Q: What does r2SCAN on HSE06 geometries give for the Zn–Ti complex (Zn_Al–Ti_Al) in wurtzite aluminum nitride (P63mc, hexagonal) (charge +1, spin 1/2, about Cs symmetry, nucleus: N with 4 Al at 1.89 to 1.90 Å, 2.93 Å from the atom with the most spin)?
A: The e²Qq/h (¹⁴N) is 0.34 MHz and the Voronoi spin population of the atom is 0.052 electrons.

Q: What does r2SCAN on HSE06 geometries give for the Mg–C complex (Mg_B–C_B) in hexagonal boron nitride (at the measured lattice, charge +1, spin 1/2, about C1 symmetry, nucleus: N with 2 B at 1.40 to 1.41 Å and 1 Mg at 1.94 Å, 2.66 Å from the atom with the most spin)?
A: The e²Qq/h (¹⁴N) is -1.28 MHz and the Voronoi spin population of the atom is 0.278 electrons.

Task: estimate the r2SCAN on HSE06 geometries result for the Cd–Cd complex (Cd_Ga–Cd_Ga) in wurtzite gallium nitride (charge -1, spin 1/2, about Cs symmetry, nucleus: N with 2 Ga at 1.89 Å and 2 Cd at 2.19 Å, with the most spin).
Answer: e²Qq/h (¹⁴N) 3.27 MHz and Voronoi spin population of the atom 0.500 electrons